PBEsol gives Ba3Sn2 [P43212] (+0.5% uniaxial strain along [001]) a strain energy E<sub>s</sub> of 0.107 meV/atom and a uniaxial normal stress (compression negative) of 0.226 GPa.
MACE-MPA-0 (machine-learned potential) gives FeCo3PtNi3 [P-4m2] (+1.6% uniaxial strain along [001]) a strain energy E<sub>s</sub> of 1.667 meV/atom and a uniaxial normal stress (compression negative) of 2.871 GPa.